Computed values

Task: estimate the DFT (r2SCAN) result for the (010) surface plane of lutetium niobate (LuNbO4) (#13) (terminated by 2 O, with Lu beneath).
Answer: mean in-plane tensile surface stress 1.6 N/m

Q: What does r2SCAN+U give for ilmenite-type nickel titanate (0001) (Ni-terminated, with 3 O beneath, from the bulk band edges)?
A: The VBM depth below vacuum is 5.71 eV.

Q: What does hybrid DFT (HSE06) give for a vacancy–O defect pair (VS–OS) in 2H-tungsten disulfide (#194)?
A: The net magnetic moment of the defect with charge 0 is 0 μ_B and the net magnetic moment of the defect with charge -1 is 1 μ_B.

Task: estimate the r2SCAN with HSE06 band edges result for an O vacancy defect (VO) in silver aluminate (AgAlO2) (#194) (in equilibrium with the phases into which the crystal would decompose) (remark: further charges may be stable).
Answer: formation energy (charge +2, Fermi level at VBM) 1.26 eV, formation energy (charge +1, Fermi level at VBM) 2.48 eV and formation energy (charge 0, Fermi level at VBM) 4.16 eV

Q: What does r2SCAN with HSE06 band edges give for a C-on-O substitution (CO) in Zr3O3N2 (#63) (site 4c at 0 0.75 0.25, in the growth that favours it most) (remark: further charges may be stable)?
A: The midgap formation energy is 3.46 eV.

Q: What does r2SCAN with HSE06 band edges give for an Al-on-Mg substitution (AlMg) in CdMgO2 (#8) (site 2a at 0.26 0 0.76, in the growth that favours it most) (remark: Its formation energy is below zero at every Fermi level, so either the crystal takes up this defect in bulk, or a competing phase that would limit it isn't listed)?
A: The formation energy (charge +1, Fermi level at VBM) is -2.64 eV and the formation energy (charge 0, Fermi level at VBM) is -0.28 eV.

Q: What does r2SCAN+rVV10 give for AlPSe (#12)?
A: The ΔHf is -0.58 eV atom⁻¹.

Task: estimate the hybrid DFT (HSE06) result for a Mg–Ga defect pair (MgZr–GaZr) in m-zirconia.
Answer: metastable (2-/3-) charge transition level above the VBM 1.47 eV and metastable (2-/3-) charge transition level below the CBM 3.74 eV

Task: estimate the DFT (r2SCAN) result for a self-trapped hole polaron in NbLi4KO5 (#2).
Answer: E_trap 0.76 eV, height of the level above the top of the valence band 2.23 eV and structural distortion energy ΔE_dist 1.47 eV

Q: What does hybrid DFT (HSE06) give for β-lithium gallate (100) (LiGaO2-terminated, with LiGaO2 beneath, from the bulk band edges)?
A: The VBM depth below vacuum is 7.80 eV.

Q: What does hybrid DFT (HSE06) give for a Zn-on-Li substitution (ZnLi) in lithium hexahydridoplatinate(IV) (Li2PtH6) (#225)?
A: The (+/0) charge transition level above the VBM is 3.86 eV and the (+/0) charge transition level below the CBM is 0.03 eV.

Task: estimate the DFT (r2SCAN) result for Cu3Au-type Cu3Pt (110) (terminated by half a plane of PtCu, with 2 Cu beneath).
Answer: specific surface energy 1.88 J m-2